With LAK, we obtain for a wurtzite ZnS(10-10) slab (space group P6_3mc, no. 186) (10.0 Å film) (remark: doubtful: it includes the strain energy of another functional's geometry) a surface energy per unit area of 0.54 J m⁻².

Calculations on a SnBi(100) slab (space group I-4m2, no. 119) (9.3 Å film) with PBE yield a calculated VBM–CBM gap of 0.00 eV.

With r2SCAN+D3(BJ), we obtain for a neutral titanium vacancy (V_{Ti}) (site 1 of 2) in Zr2Ti3N5 (space group R-3m, no. 166) (40-atom cell) an electronic DOS in a window of about ±0.4 eV centered on the Fermi energy of 0.349 states/eV per atom.

With HSE06@PBE, we obtain for cerussite (PbCO3) (space group Pnma) a calculated VBM–CBM gap of 4.85 eV. In experiments on it, the band gap is 4.4 eV.

Calculations on a Ni2GeSi(001) slab (space group P2_1/m, no. 11) (11.3 Å film) with PBE yield a work function Φ of 4.25 eV.

With PBEsol, we obtain for As substituting for Sb in CaZn2Sb2 (space group P-3m1) (1 in 12) a lattice parameter a of 4.394 Å, a lattice parameter c of 7.307 Å, an average distance from the impurity site to the 4 nearest atoms of 2.553 Å and a change in average atomic volume of -1.577 %.

With SCAN, we obtain for NaLiTaNbO6 (space group R3, no. 146) (remark: doubtful: it includes the strain energy of another functional's geometry) an excess enthalpy over a mechanical mixture of R3 Li2TaNbO6 and R3 Na2TaNbO6 of 16.56 meV per atom.

With PBEsol, we obtain for a sheet of MgCl2 a lattice parameter a of 3.613 Å, an average nearest-neighbor distance ⟨dNN⟩ of 2.497 Å, a separation of the outermost nuclei along the surface normal of 2.744 Å and a Cl–neighbour distance averaged over the 3 closest atoms of 2.497 Å.

Calculations on YTaC2 (space group R-3m, no. 166) with PET-OMAD-S (machine-learned potential) yield an incompressibility of 220 GPa.

Calculations on a neutral tellurium vacancy (V_{Te}) (next to 3 In and 3 Sb) in a sheet of InSbTe3 (20-atom cell, from the pure elements) with r²SCAN (remark: doubtful: it includes the strain energy of another functional's geometry) yield an energy of formation of 1.58 eV.

With PBEsol+D3(BJ), we obtain for a CaGeN2(110) slab (space group I-42d, no. 122) (3.8 Å film) (remark: doubtful: it includes the strain energy of another functional's geometry) a surface energy per unit area of 1.79 J m⁻².

Calculations on a FeAlF5(100) slab (space group Immm, no. 71) (3.6 Å film) with RPBE yield an electron affinity of 4.05 eV.

Calculations on beryllium at the gallium position (Be_{Ga}) (site 1 of 3) in In2Ga3AsN4 (space group P1, no. 1) (1 in 9) with PBEsol yield a lattice parameter a of 4.937 Å, a unit-cell parameter b of 5.886 Å, a lattice parameter c of 5.933 Å, an average distance from the impurity site to the 3 nearest atoms of 1.774 Å and a change in average atomic volume of -2.176 %.

Calculations on Y2Sc2InN5 (space group I4/mmm, no. 139) with PET-MAD-S 1.6 (machine-learned potential) (remark: without LO-TO splitting) yield a highest Γ-point phonon frequency of 634 cm^-1.

Calculations on neutral tin on the tellurium site (Sn_{Te}) (next to 3 Pb and 3 Sn) in PbCdSnTe3 (space group P3m1, no. 156) (24-atom cell, from the pure elements) with rev-vdW-DF2 (remark: doubtful: it includes the strain energy of another functional's geometry) yield an energy of formation of 1.47 eV.

Calculations on SnPt2S6 (space group C2/m, no. 12) with PET-OMAD-S+D3(BJ) (machine-learned potential) (remark: doubtful: it relaxed to a cell whose proportions differ from the given one's by over 8%) yield an incompressibility of 52 GPa.